DFT results

With GGA-PBEsol, we obtain for Mg3Ca [#194] a bulk modulus K of 31 GPa. With r²SCAN+rVV10, we obtain for HgZr2I2Br2 [#12] a computed E_gap of 0.64 eV. Calculations on NiCoZr2 [#11] (+1% biaxial strain in the (001) plane, other dimensions held) with r²SCAN yield an avg. NN distance r_NN of 2.644 Å, a shortest Co nearest-neighbour distance of 2.634 Å and a longest Co–neighbour distance in the first coordination sphere of 2.813 Å. With HSE, we obtain for Cs3Fr2HBr4 [#8] (remark: doubtful: it includes the strain energy of another functional's geometry) an enthalpy of mixing ΔH_mix from the I4/m end members Fr5HBr4 and Cs5HBr4 of 0.814 meV per atom.